DFT results

Formula & Space group & System & Method & Theoretical energy band gap [eV] \\
\hline
tetragonal MgK₂H₄ & #139 & - & TASK & 6.09 \\
orthorhombic Hg₂CdS₃ & #36 & - & AM05 & 0.36 \\
monoclinic Al₂Si₂O₇ & #12 & - & TASK & 8.00 \\
monoclinic ordered Ga₀.₄Al₀.₆As & #8 & uniaxial strain ∥ [100]: -0.8% & PBEsol & 1.24 \\
Cd2In3AlO8 & R-3m & - & HSE06 & 2.71 \\
tetragonal InSc₂N₃ & #139 & 5 GPa & revPBE0 & 2.34 \\
trigonal Zn₂MgSSe₂ & #156 & - & PBE0 & 1.42 \\
Sb4S5 & P21 & - & HSE06+D3(BJ) & 2.05 \\